Calculated properties

Cs8Mn2S9 in P1, #1, transition: Curie / r2SCAN linear response / paramagnetic Curie temperature θp from linear-response theory -610 K / linear-response magnon bandwidth W 61 meV
CaBeH4 in I4_1/a, #88 / PBE0 / mean atomic volume 9.4 A^3/atom
BiOsO4 in C2/c / HSE06 / calculated bandgap energy 1.44 eV
LiMoO3 in R3c / r²SCAN / mean atomic volume 10.2 A^3/atom
Rb2HgCoF6 in Fm-3m, #225 / r2SCAN+U / density ρ 5.60 g/cm^3 / ΔE vs. competing phases -2 meV atom⁻¹
Ni9Bi in P-3, #147 / r²SCAN / mean atomic volume 13.0 A^3/atom
KNiMnF6 in Imma, #74 / r2SCAN+U / density ρ 3.31 g/cm^3
U2CoSb4 in P-4m2 / r2SCAN+rVV10 / ΔHf -0.48 eV per atom